Calculations on Cr4HfNb in F-43m, cubic (+3% biaxial strain in the (110) plane) with MACE-MPA-0 (machine-learned potential) yield a lowest optical phonon at the zone centre (negative if imaginary) of 131.0 cm⁻¹. Calculations on Al2Sr in I4_1/amd, tetragonal with r²SCAN yield a resistivity times mean free path, ρλ (along c) of 30.07 10⁻¹⁶ Ω m². Calculations on AlCo7 in Fm-3m, cubic with HSE yield a theoretical band gap of 0.00 eV. Calculations on MgSiAs2 in Pna21 with GGA-PBEsol yield an energy of formation of -0.29 eV/atom. With GGA-PBEsol, we obtain for Au2HgS2Se2Si in C2, monoclinic (remark: without LO-TO splitting) a top optical phonon of 481 cm-1. With GGA-PBEsol, we obtain for inverse Heusler Fe2NiSi a density of states within about 0.2 eV of the Fermi level of 0.991 states/eV per atom, a mean Fermi velocity of 2.784 10⁵ m/s, a spin polarisation near the Fermi level of -50.70 % and a largest spin moment on one atom of 2.511 μB. With GGA-PBEsol, we obtain for Al6InP7 in R3m, rhombohedral a theoretical smallest direct gap of 1.958 eV. With GGA-PBEsol, we obtain for CuRhScSi2 in F222, orthorhombic a volume of 14.7 Å³/atom. Calculations on MgNaP in F-43m, cubic (on the lattice of NaMgAs) with GGA-PBEsol yield a theoretical band gap of 1.14 eV. With HSE, we obtain for LaZnSi in I41md a density of states within about 0.2 eV of the Fermi level of 0.513 states/eV per atom, a shear modulus (Hill average) of 62.25 GPa, a Young's modulus (Hill average) of 147.9 GPa, an elastic constant C11 of 146.7 GPa, an elastic constant C12 of 42.81 GPa and an elastic constant C13 of 38.37 GPa. Calculations on K2Li4BiAs in Pmm2 with LMBJ (remark: doubtful) yield a hole mass (harmonic mean over directions) of 0.431 m_e. With r2SCANh, we obtain for HfZr2PbO8 in I-42m (at 5 GPa) a theoretical band gap of 3.50 eV. With HSE, we obtain for AlGaN2 in R3m, rhombohedral a theoretical smallest direct gap of 4.018 eV. With HSE, we obtain for magnesium hafnate in R3c, rhombohedral a theoretical smallest direct gap of 7.044 eV. With DD-RSH-CAM, we obtain for I4NbO2Ta in Cm, monoclinic a theoretical band gap of 2.01 eV. With HISS, we obtain for InO6V3 in R3, rhombohedral a largest spin moment on one atom of 1.686 μB. With GGA-PBEsol, we obtain for LuGa2AlO6 in R-3 (remark: without LO-TO splitting) a top optical phonon of 677 cm-1. With GGA-PBEsol, we obtain for Al2Se3TeTl2 in P3m1, trigonal (remark: without LO-TO splitting) a top optical phonon of 339 cm-1. Calculations on NaPSr in R-3m, rhombohedral with GGA-PBEsol (remark: without LO-TO splitting) yield a top optical phonon of 260 cm-1. With HSE, we obtain for Co5MnP in P4/mmm, tetragonal a density of states within about 0.2 eV of the Fermi level of 0.338 states/eV per atom, a spin polarisation near the Fermi level of -22.94 % and a largest spin moment on one atom of 4.007 μB. With vdW-DF-cx, we obtain for Hf2NbSe8Sn in P3m1, trigonal a density of states within about 0.4 eV of the Fermi level of 0.247 states/eV per atom. With PET-OMat-S (machine-learned potential), we obtain for SeTe4Zn5 in R3m, rhombohedral a volume of 28.4 Å³/atom. Calculations on Al2Ga5P3Sb4 in R3m, rhombohedral with r²SCAN yield an energy of formation of -0.31 eV/atom. With GGA-PBEsol, we obtain for GaInPSb in Pmm2, orthorhombic (on the lattice of InGaAsSb) a lowest optical phonon at the zone centre (negative if imaginary) of 35.69 cm⁻¹.